Simulation summary

PBEsol predicts that a (110) film of NiAl5 (slab thickness of about 8 Å) has a lattice parameter along the a axis of 3.959 Å, a b-axis lattice constant of 11.25 Å, a mean nearest-neighbor separation of 2.619 Å and a separation of the outermost nuclei along the surface normal of 6.193 Å. r2SCAN gives Fe incorporated on the Nb sublattice in Nb2AlC MAX phase (1 out of 16) a lattice parameter along the a axis of 3.095 Å, a length of lattice vector c of 13.90 Å, an average bond length at the dopant site (3 nearest neighbors) of 2.110 Å and a relative change in volume per atom of -0.984 %. r2SCAN gives Zn substituting for Hg (2-fold site) in Hg3PI3 in Pm (1 in 12) a lattice parameter along the a axis of 7.425 Å, a b-axis lattice constant of 4.520 Å, a length of lattice vector c of 7.569 Å, a ⟨dNN⟩ at the dopant site of 2.358 Å and a relative change in volume per atom of -0.682 %. r2SCAN gives Ta2Mo2CN in P-3m1 a lattice parameter along the a axis of 3.098 Å, a length of lattice vector c of 9.430 Å, a density ρ of 12.28 g/cc, a mean nearest-neighbor separation of 2.142 Å and a shortest interatomic distance of 2.108 Å. r2SCAN predicts that TaNb2W2Mo in #38 has a lattice parameter along the a axis of 3.210 Å, a b-axis lattice constant of 4.532 Å and a length of lattice vector c of 13.82 Å. HSE06 gives S incorporated on the Br sublattice in LiBrF4 in #82 (with 25% sulfur) a lattice parameter along the a axis of 6.520 Å, a length of lattice vector c of 4.584 Å, an average bond length at the dopant site (4 nearest neighbors) of 1.757 Å and a relative change in volume per atom of -1.742 %. r2SCAN+D3(BJ) gives Sb incorporated on the Si sublattice in orthorhombic SiSe2 in #72 (1 out of 16) a lattice parameter along the a axis of 5.965 Å, a b-axis lattice constant of 9.688 Å, a length of lattice vector c of 5.914 Å, an average bond length at the dopant site (4 nearest neighbors) of 2.615 Å and a relative change in volume per atom of 1.232 %. r2SCAN predicts that BaCaCd in P21/m has a lattice parameter along the a axis of 4.433 Å, a b-axis lattice constant of 4.802 Å, a length of lattice vector c of 12.27 Å, a density ρ of 3.747 g/cc, a mean nearest-neighbor separation of 3.266 Å and an average distance between Cd and its 2 nearest neighbours of 2.971 Å. r2SCAN gives N incorporated on the S sublattice in Cu2GeSSe2 in #8 (1 out of 6) a lattice parameter along the a axis of 6.592 Å, a b-axis lattice constant of 11.49 Å, a length of lattice vector c of 6.275 Å, an average bond length at the dopant site (4 nearest neighbors) of 1.948 Å and a relative change in volume per atom of -2.972 %. r2SCAN gives Ru incorporated on the Co sublattice in CaCo2SiP in #107 (1 out of 10) a lattice parameter along the a axis of 3.831 Å, a length of lattice vector c of 9.808 Å, an average bond length at the dopant site (4 nearest neighbors) of 2.296 Å and a relative change in volume per atom of 1.715 %. r2SCAN gives La2Pd4Sn3Ge in #21 (remark: doubtful: the k-mesh, or the interpolation on it, may be too coarse) a lattice parameter along the a axis of 6.455 Å and a b-axis lattice constant of 6.506 Å. HSE06 gives Ga incorporated on the C sublattice in NaHCN2 in #57 (1 out of 8) a lattice parameter along the a axis of 3.609 Å, a b-axis lattice constant of 10.74 Å, a length of lattice vector c of 6.467 Å, an average bond length at the dopant site (2 nearest neighbors) of 1.744 Å and a relative change in volume per atom of 4.167 %. r2SCAN+rVV10 gives Al incorporated on the Pt sublattice in 1T-PtSe2 (1 out of 9) a lattice parameter along the a axis of 3.722 Å, a length of lattice vector c of 5.301 Å, an average bond length at the dopant site (6 nearest neighbors) of 2.526 Å and a relative change in volume per atom of -0.936 %. r2SCAN gives Tl incorporated on the Ge sublattice in TiRuFeGe in #216 (1 out of 8) a lattice parameter along the a axis of 5.948 Å, an average bond length at the dopant site (8 nearest neighbors) of 2.663 Å and a relative change in volume per atom of 2.084 %. r2SCAN gives GaAl5PAs5 in #25 a lattice parameter along the a axis of 3.989 Å, a b-axis lattice constant of 3.991 Å and a length of lattice vector c of 16.92 Å. r2SCAN predicts that Zr incorporated on the Y sublattice in La3YSb4 in #65 (1 out of 4) has a lattice parameter along the a axis of 9.121 Å, a b-axis lattice constant of 12.89 Å, a length of lattice vector c of 4.558 Å, an average bond length at the dopant site (6 nearest neighbors) of 3.055 Å and a relative change in volume per atom of -1.391 %. r2SCAN predicts that Cd incorporated on the Al sublattice (5-fold site) in La2AuZn4Al3 in #115 (1 out of 12) has a lattice parameter along the a axis of 4.373 Å, a length of lattice vector c of 10.59 Å, an average bond length at the dopant site (5 nearest neighbors) of 2.661 Å and a relative change in volume per atom of 0.902 %. r2SCAN predicts that KBiSeTe in #160 has a lattice parameter along the a axis of 4.421 Å and a length of lattice vector c of 23.95 Å. r2SCAN predicts that Ag substituting for Ta (6-fold site) in Ta3B2 in P4/mbm (1 in 24) has a lattice parameter along the a axis of 6.177 Å, a length of lattice vector c of 3.305 Å, an average bond length at the dopant site (6 nearest neighbors) of 2.538 Å and a relative change in volume per atom of 0.398 %. r2SCAN gives Ga substituting for V in α-V2O5 in Pmmn (1 in 8) a lattice parameter along the a axis of 3.548 Å, a b-axis lattice constant of 11.73 Å, a length of lattice vector c of 4.174 Å and an average bond length at the dopant site (5 nearest neighbors) of 1.927 Å. HSE06 gives Al7As4Sb3 in #8 a lattice parameter along the a axis of 29.78 Å, a b-axis lattice constant of 4.166 Å and a length of lattice vector c of 5.876 Å. r2SCAN gives VGeO4 in I-4 a lattice parameter along the a axis of 5.124 Å and a length of lattice vector c of 8.131 Å. r2SCAN predicts that S incorporated on the N sublattice in ordered Ta0.5Nb0.5N in #164 (with 5.56% sulfur) has a lattice parameter along the a axis of 2.941 Å, a length of lattice vector c of 5.919 Å, an average bond length at the dopant site (6 nearest neighbors) of 2.381 Å and a relative change in volume per atom of 2.382 %. r2SCAN predicts that Ti6PtNiSi8 in #6 has a lattice parameter along the a axis of 4.919 Å, a b-axis lattice constant of 3.705 Å and a length of lattice vector c of 12.71 Å.